Q: What does r²SCAN give for an In atom (bonded to 5 O at 2.05 to 2.22 Å) in low-density a-InGaZnO4 (ρ = 4.75 g/cm³) (defect-free, melt-quenched sample 4) (remark: such values missed their lab check, which had only other elements; a learned potential made the glass; the sign means little, as η is near 1)?
A: The QCC C_Q for In-115 is 93 MHz and the quadrupolar asymmetry is 0.97.

Task: estimate the harmonic transition-state theory on r2SCAN+rVV10//rev-vdW-DF2 result for the reaction Rh(cyclo[CH2CH2CHCHCH2CHCHCH])(Cp)* → Rh(Cp)* + cyclo[CH2CH2CHCHCH2CHCHCH]* on Rh(211) (remark: the same calculation in rev-vdW-DF2 missed its lab check on barriers; the barrier may be far too high, as the path may not begin at the reactant's lowest pose; the slab's lower magnetic state isn't used).
Answer: log10 of the rate constant of the forward reaction in s⁻¹ at 200 °C 4.1, log10 of the rate constant of the forward reaction in s⁻¹ at 300 °C 5.8, log10 of the rate constant of the forward reaction in s⁻¹ at 400 °C 7.0 and log10(k_rev/s⁻¹) at 300 °C, per site at unit coverages -1.2

Task: estimate the transition-state theory on HSE06-D3(BJ)//r2SCAN+rVV10 with a ωB97M-V cluster correction result for the etch step (*Si)GeH(OH)2 + HCl(g) → *SiH + GeHCl(OH)2(g) (HCl breaking the last Ge-Si back bond) on Si(111) with a single hydrogen atom chemisorbed on each first-layer silicon atom (periodic slab with a lateral area of 1.15 nm²) (remark: r2SCAN+rVV10 missed its lab check on barriers).
Answer: log10 of the rate of passage through the TS in s⁻¹ per free site from the gas-phase reactant at 1 Torr and 25 °C -22.2, log10 of the rate of passage through the TS in s⁻¹ per free site from the gas-phase reactant at 1 Torr and 250 °C -11.8, log10 of the rate of passage through the TS in s⁻¹ per free site from the gas-phase reactant at 1 Torr and 600 °C -6.1, log10 of the forward rate constant (s⁻¹) at 25 °C, starting from the adsorbed reactant -17.1, log10 of the forward rate constant (s⁻¹) at 250 °C, starting from the adsorbed reactant -4.5 and log10 of the forward rate constant (s⁻¹) at 600 °C, starting from the adsorbed reactant 2.2

Q: What does HSE06 on r2SCAN geometries give for an O atom (bonded to 1 Ga and 2 Zn at 1.81 to 1.94 Å) in amorphous gallium zinc oxide with an atomic Ga:Zn ratio of 2:1 (defect-free, melt-quenched sample 2) (remark: such values missed their lab check; a learned potential made the glass)?
A: The ¹⁷O quadrupole coupling C_Q (eQV_zz/h) is -4.07 MHz.

Q: What does r²SCAN give for a Te dopant on an O site in monoclinic hafnium(IV) oxide (O site with 3 Hf ligands, mean bond length 2.08 Å, net spin moment 1 μB when the charge is +3 and 0 μB when it is +2, metastable geometry at charge +3) (remark: it has rearranged away from the named sites; one charge is never the lowest (negative U); the host also self-traps holes; such barriers missed their lab check, and real ones can be far lower)?
A: The classical barrier to hole trapping by the defect in charge state +2, from configuration-coordinate curves is 0.03 eV and the Marcus barrier for valence-band hole capture by the +2 charge state is 0.02 eV.

Task: estimate the r2SCAN molecular dynamics result for one impact of a neutral 15 eV He atom on clean (100)-oriented tungsten surface (θ = 0° from the surface normal, impact parameter b = 1.63 Å (W, top layer) and 1.06 Å (W, depth 1.5 Å), T_slab = 0 K, depth = 0 at the topmost host atom, negative above) (remark: one trajectory, not a mean).
Answer: substrate kinetic energy Ek at 0.5 fs 0.00 eV, substrate kinetic energy Ek at 2.9 fs 0.00 eV, substrate kinetic energy Ek at 5.3 fs 0.00 eV, substrate kinetic energy Ek at 7.8 fs 0.00 eV, substrate kinetic energy Ek at 10.4 fs 0.00 eV and substrate kinetic energy Ek at 13.2 fs 0.02 eV

Q: What does DD-r2SCAN give for a Se dopant on a N site in beta-trisilicon tetranitride (P6_3/m) (N site with 3 Si ligands, mean bond length 1.73 Å, net spin moment 1 μB when the charge is +2 and 0 μB when it is +1, metastable geometry at charge +1)?
A: The total mass-weighted distortion ΔQ (+2/+1) is 1.23 amu^½ Å and the maximum displacement of any atom between the q = +2 and q = +1 geometries is 0.16 angstrom.

Task: estimate the ωB97M-V//r2SCAN+rVV10 with a CCSD(T) cluster correction result for the reaction O-SiH(NMe2)2* + H2O + H2O → O-SiH(NMe2)(OH)* + HNMe2 + H2O (co-reactant's ligand exchange; following O-H* + SiH(NMe2)3 → O-SiH(NMe2)2* + HNMe2; the grafted Si is bonded to one O of the surface) on hydroxylated (101) surface of α-cristobalite SiO2, 4.9 OH nm⁻², all single silanols (1.63 nm² slab cell) (remark: not checked against measurements).
Answer: ΔE_coads, both molecules before reaction, negative means bound -1.24 eV, net reaction energy including product desorption, from separated reactants to separated products -0.13 eV, reaction energy from separated reactants to adsorbed products, before desorption -1.07 eV and energy cost of releasing both volatile products from the surface into the gas phase 0.95 eV

Task: estimate the harmonic transition-state theory on rev-vdW-DF2 result for the reaction Ti(CH3CH(CH3)O)* → Ti(CH3C(CH3)O)* + H* on Al-terminated γ-TiAl(110) (remark: this method missed its lab check on barriers; the barrier may be too low, as DFT didn't follow the whole path).
Answer: log10 of the rate constant of the forward reaction in s⁻¹ at 200 °C 5.9, log10 of the rate constant of the forward reaction in s⁻¹ at 300 °C 7.1, log10 of the rate constant of the forward reaction in s⁻¹ at 400 °C 7.9 and log10(k_rev/s⁻¹) at 300 °C, per site at unit coverages 6.7

Q: What does r²SCAN give for the Σ75 (7-51)[11-2] symmetric tilt grain boundary in rock-salt TiC?
A: The d_min(C-C) is 1.37 angstrom, the closest C-Ti approach is 1.97 angstrom and the d_min(Ti-Ti) is 2.76 angstrom.

Q: What does HSE06 at r2SCAN's lattice give for the complex formed by a substitutional Ge atom and a substitutional B atom in diamond (carbon) (C3v-symmetric defect, net charge +1)?
A: The average distance between the defect B atom and 3 neighboring C atoms is 1.525 angstrom.

Q: What does r2SCAN+rVV10//rev-vdW-DF2 give for the surface reaction Al(CH3CH(CH2)CH3)(CH2CHCH2)(ads) → Al(CH2CHCH2)(ads) + CH3CH(CH2)CH3(ads) on RhAl(110), Al/Rh-terminated (remark: this method puts whole depositions too far uphill)?
A: The reaction energy with each species adsorbed separately is 0.46 eV.

Task: estimate the HSE06 on r2SCAN+rVV10 geometries result for TiO2 in the brookite structure with substitution of 2 Ge for Ti per 8 f.u. (one quasi-random cell, stress-free, space group Pc) (remark: not checked against measurements; the brookite cell's phonons weren't tested).
Answer: theoretical band-gap energy 4.02 eV

Task: estimate the G0W0@r2SCAN + r2SCAN+rVV10 relaxation energies result for a Re dopant on a W site in 2H-tungsten(IV) selenide (remark: spin-orbit coupling matters here, and is left out; less sure for a partly filled d or f shell; not converged with the cell's size; not checked against measurements).
Answer: (+/0) charge transition level above the VBM 1.04 eV

Q: What does transition-state theory on rev-vdW-DF2//r2SCAN+rVV10 give for the etch step (*Si)2(*SiH)GeH + H2O(g) → (*Si)(*SiH)GeH(OH) + *SiH (H2O breaking the Ge-Si back bond) on Si0.5Ge0.5(100)-(2×1), with one H on each dimer atom (at a site where one Ge atom starts bonded to H at 1.54, Si at 2.40, Si at 2.41, Si at 2.44 Å, 1.22 nm² cell) (remark: r2SCAN+rVV10 missed its lab check on barriers; one random arrangement of the alloy)?
A: The lg(r/s⁻¹) per free surface site at 25 °C, starting from the gas at a pressure of 1 Torr is -22.8, the lg(r/s⁻¹) per free surface site at 250 °C, starting from the gas at a pressure of 1 Torr is -12.0, the lg(r/s⁻¹) per free surface site at 600 °C, starting from the gas at a pressure of 1 Torr is -6.2, the base-10 logarithm of the forward rate constant in s⁻¹ at 25 °C, with the adsorbed state as the initial state is -16.1 and the base-10 logarithm of the forward rate constant in s⁻¹ at 250 °C, with the adsorbed state as the initial state is -4.4.

Q: What does harmonic transition-state theory on RPBE//rev-vdW-DF2 give for the reaction CH3NCH2* → CH3NCH* + H* on Al-terminated Al3Ta(110)?
A: The log10 of the rate constant of the forward reaction in s⁻¹ at 200 °C is 4.5, the log10 of the rate constant of the forward reaction in s⁻¹ at 300 °C is 6.1, the log10 of the rate constant of the forward reaction in s⁻¹ at 400 °C is 7.2 and the log10 of the fraction of gas-phase collisions with the surface that lead to reaction at 300 °C is -6.6.

Task: estimate the r²SCAN result for an O atom (neighbours Zn at 1.97 Å (which has 4 O), In at 2.05 Å (4 O), In at 2.06 Å (5 O); 2.92 Å from the defect) at an O vacancy holding one H (charge 0; as H on metal; the missing O was bonded to 2 In and 1 Zn; nearest metals Zn at 1.8 Å, In at 2.1 Å, In at 2.3 Å, In at 3.4 Å and Zn at 3.4 Å) in amorphous InGaZnO_x (In/Ga/Zn molar ratio 2/1/3) (remark: not checked against measurements; a learned potential made the glass; it may ionize in a larger cell; this form is never the stable one in HSE06).
Answer: A_iso(¹⁷O) -35.0 MHz, principal ¹⁷O HFCC (smallest in magnitude) -22.4 MHz, ¹⁷O hyperfine coupling Ayy (intermediate-magnitude principal value) -23.0 MHz and ¹⁷O HFC tensor principal value of greatest magnitude -59.7 MHz

Task: estimate the HSE result for H on Se's site in free-standing monolayer 1T-PtSe2.
Answer: thermodynamically stable charge state with the Fermi level at mid-gap 0.00 e, upper limit of the stable charge-state range 1 e and most negative stable charge state -1 e

Q: What does HSE06-D3(BJ)//r2SCAN+rVV10 give for the reaction Hf* + F* + SiI4(g) → HfI* + SiFI3(g) at a top Hf atom (originally bonded to 6 F) on HfF4 (100) surface (lateral cell area of 1.52 nm²) (remark: not checked against measurements)?
A: The reaction energy of the ligand's uptake is -0.15 eV.

Q: What does r2SCAN+rVV10//rev-vdW-DF2 give for SiI2N(C(CH3)(NCH3))(CH3) adsorbed on Co/Si-terminated CoSi(100) (remark: the same calculation in rev-vdW-DF2 missed its lab check; the slab's lower magnetic state isn't used)?
A: The formation energy with respect to gaseous CH4, NH3, SiH4, HI and H2 is -0.20 eV.

Q: What does PBE0-D3(BJ)//ωB97X-D3(BJ) give for the gas-phase dissociative ionization e⁻ + GaHEt → GaH⁺ + C2H5 + 2 e⁻ (remark: not checked against measurements)?
A: The thermochemical threshold at 0 K is 9.66 eV.

Q: What does ωB97M(2) with measured sublimation enthalpies give for the reaction Ru(dmbd)(CO)3(g) + 15 O3(g) → Ru(s) + 9 CO2(g) + 5 H2(g) + 15 O2(g) (dmbd: 2,3-dimethylbutadiene) (remark: the same calculation in ωB97M-V missed its lab check)?
A: The enthalpy change of the reaction at 298 K is -58.69 eV.

Q: What does HSE give for interstitial O in α-Al2O3 (R-3c) (charge +1, spin 1/2, about C1 symmetry, nucleus: O with 4 Al at 1.88 to 1.94 Å, 2.3 Å from the atom with the most spin)?
A: The ¹⁷O A_iso is -7.01 MHz, the uniaxial hyperfine constant b of the oxygen-17 nucleus (A∥ = a + 2b) is -6.35 MHz, the ¹⁷O NQCC is -2.72 MHz, the η_EFG is 0.84, the net spin within the atom's Voronoi cell is 0.032 electrons and the s-orbital spin population in the atom's PAW sphere is 0.001 electrons.

Task: estimate the r2SCAN+rVV10 on rescaled r2SCAN geometries result for O migration by the interstitial mechanism in Zr (P63/mmc) (remark: the same calculation in r2SCAN missed its lab check on diffusivities).
Answer: migration energy for three-dimensional diffusion excluding zero-point energy 2.09 eV and 3D diffusion barrier with r2SCAN zero-point correction 2.08 eV